First-principles data

crystal & symmetry & method & remark & result \\
\hline
AgMg(SO$_4$)$_2$ & #12 & DFT-r2SCAN & - & elastic constant (C11) 97.5 GPa; elastic constant (C12) 44.3 GPa; elastic constant (C13) 25.0 GPa; elastic constant (C22) 157 GPa; elastic constant (C23) 52.5 GPa; elastic constant (C33) 84.5 GPa \\
Mg$_6$Sb$_2$PN & #225 & DFT-r2SCAN & - & elastic constant (C11) 141 GPa; elastic constant (C12) 33.4 GPa; elastic constant (C44) 41.3 GPa \\
Sr$_2$NiPdIn$_4$ & #38 & DFT-r2SCAN & - & elastic constant (C11) 94.3 GPa; elastic constant (C12) 53.9 GPa; elastic constant (C13) 29.2 GPa; elastic constant (C22) 101 GPa; elastic constant (C23) 38.0 GPa; elastic constant (C33) 57.9 GPa \\
La$_8$PtCu$_2$ & #12 & DFT-r2SCAN & - & elastic constant (C46) 2.4 GPa \\
MgMo$_2$O$_2$(PO$_4$)$_2$ & #1 & r²SCAN+U & - & elastic constant (C11) 170 GPa; elastic constant (C12) 60.2 GPa; elastic constant (C13) 51.7 GPa; elastic constant (C22) 156 GPa; elastic constant (C23) 68.5 GPa; elastic constant (C33) 148 GPa \\
MnNi$_4$Si & #12 & DFT-r2SCAN & - & elastic constant (C11) 296 GPa; elastic constant (C12) 192 GPa; elastic constant (C13) 110 GPa; elastic constant (C22) 260 GPa; elastic constant (C23) 176 GPa; elastic constant (C33) 302 GPa \\
KMnP$_4$O$_{12}$ & #12 & r²SCAN+U & elastically unstable & elastic constant (C44) 8.0 GPa; elastic constant (C55) 34.8 GPa; elastic constant (C66) 5.5 GPa; elastic constant (C15) 20.0 GPa; elastic constant (C25) 6.4 GPa; elastic constant (C35) 1.5 GPa \\
CaCuAuSi$_2$ & #119 & DFT-r2SCAN & - & elastic constant (C11) 178 GPa; elastic constant (C12) 40.5 GPa; elastic constant (C13) 77.2 GPa; elastic constant (C33) 196 GPa; elastic constant (C44) 56.7 GPa; elastic constant (C66) 32.7 GPa \\
SrCu$_5$Zn$_7$ & #44 & DFT-r2SCAN & - & elastic constant (C11) 181 GPa; elastic constant (C12) 64.0 GPa; elastic constant (C13) 60.2 GPa; elastic constant (C22) 167 GPa; elastic constant (C23) 36.6 GPa; elastic constant (C33) 172 GPa \\
Ca$_3$GeSi$_2$O$_9$ & #2 & DFT-r2SCAN & - & elastic constant (C45) -0.6 GPa; elastic constant (C46) 1.5 GPa; elastic constant (C56) -0.6 GPa \\
Zr2TaAlB8 & P6/mmm & DFT-r2SCAN & - & elastic constant (C11) 581 GPa; elastic constant (C12) 64.6 GPa; elastic constant (C13) 112 GPa; elastic constant (C33) 426 GPa; elastic constant (C44) 117 GPa \\
Ca$_2$MgIr$_2$Al & #72 & DFT-r2SCAN & - & elastic constant (C44) 38.9 GPa; elastic constant (C55) 37.3 GPa; elastic constant (C66) 39.5 GPa \\